Computed values

Q: What does r2SCAN + T-matrix and Boltzmann transport give for interstitial Mn in 3C-SiC [F-43m] (charge +1, no free-carrier scattering, 1e20 defects/cm³) (remark: this method missed its lab check on dopants that give free carriers; the defect's scattering is probably a little low; may not be converged in the phonon mesh)?
A: The lattice thermal conductivity at 300 K (with only the defect's force-constant change, as if it had no mass) is 340 W/(m K).

Q: What does r2SCAN + T-matrix and Boltzmann transport give for a P-on-N substitution in beta-Si3N4 [P63/m] (6h site of nitrogen, -2 charge state, off-site relaxed P, no scattering by free carriers, 1·10²⁰ defects per cm³) (remark: this method missed its lab check on dopants that give free carriers; the defect's scattering is probably a little low; this method makes the pure crystal's conductivity far too high)?
A: The lattice thermal conductivity at 300 K (perpendicular to c) is 67.6 W/(m K) and the lattice thermal conductivity at 300 K (along c) is 108 W/(m K).

Task: estimate the PBEsol (partly with r2SCAN force constants) + T-matrix and Boltzmann transport result for an Ag-on-Zn substitution in ZnO (charge state -1, free-carrier scattering neglected, directionally averaged) (remark: the same calculation in r2SCAN missed its lab check on dopants that give free carriers; the defect's scattering is probably a little low; rough, as an atom is too loosely held to be harmonic).
Answer: lattice thermal conductivity at 300 K (1e17 defects/cm³) 46.3 W/(m K), lattice thermal conductivity at 300 K (1e18 defects/cm³) 45.5 W/(m K), lattice thermal conductivity at 300 K (1e19 defects/cm³) 40.6 W/(m K), lattice thermal conductivity at 300 K (1e20 defects/cm³) 25.0 W/(m K) and lattice thermal conductivity at 300 K (1e21 defects/cm³) 8.78 W/(m K)

Task: estimate the HSE06 (partly with r2SCAN force constants) + T-matrix and Boltzmann transport result for Sb on Mg's site in MgO [Fm-3m] (charge -1, no free-carrier scattering) (remark: the same calculation in r2SCAN missed its lab check on dopants that give free carriers; the defect's scattering is probably a little low; may not be converged in the phonon mesh).
Answer: lattice thermal conductivity at 300 K (1e17 defects/cm³) 54.7 W/(m K), lattice thermal conductivity at 300 K (1e18 defects/cm³) 53.1 W/(m K), lattice thermal conductivity at 300 K (1e19 defects/cm³) 44.8 W/(m K), lattice thermal conductivity at 300 K (1e20 defects/cm³) 23.2 W/(m K) and lattice thermal conductivity at 300 K (1e21 defects/cm³) 5.84 W/(m K)

Q: What does PBEsol (partly with r2SCAN force constants) + T-matrix and Boltzmann transport give for a Br-on-O substitution in monoclinic Ga2O3 (threefold-coordinated O site with two octahedral Ga neighbors, charge state +1, free-carrier scattering neglected, defect concentration 1×10²⁰ cm⁻³, directionally averaged) (remark: the same calculation in r2SCAN missed its lab check on dopants that give free carriers)?
A: The lattice thermal conductivity at 300 K (with only the defect's mass change) is 15.8 W/(m K).

Task: estimate the PBEsol (partly with r2SCAN force constants) + T-matrix and Boltzmann transport result for an Y-on-In substitution in c-In2O3 (In(C2) site, q = +2, without phonon-carrier scattering, n_def = 1e20 cm⁻³) (remark: the same calculation in r2SCAN missed its lab check on dopants that give free carriers; the defect's scattering is probably a little low).
Answer: lattice thermal conductivity at 300 K (free paths limited by boundaries to 20 nm) 3.20 W/(m K), lattice thermal conductivity at 300 K (free paths limited by boundaries to 100 nm) 5.12 W/(m K) and lattice thermal conductivity at 300 K (free paths limited by boundaries to 1000 nm) 8.46 W/(m K)

Task: estimate the PBEsol (partly with r2SCAN force constants) + T-matrix and Boltzmann transport result for Mg in an interstitial position in rutile SnO2 (charge state +2, free-carrier scattering neglected, directionally averaged) (remark: the same calculation in r2SCAN missed its lab check on dopants that give free carriers; the defect's scattering is probably a little low).
Answer: lattice thermal conductivity at 300 K (1e17 defects/cm³) 38.3 W/(m K), lattice thermal conductivity at 300 K (1e18 defects/cm³) 38.1 W/(m K), lattice thermal conductivity at 300 K (1e19 defects/cm³) 36.3 W/(m K), lattice thermal conductivity at 300 K (1e20 defects/cm³) 26.6 W/(m K) and lattice thermal conductivity at 300 K (1e21 defects/cm³) 12.1 W/(m K)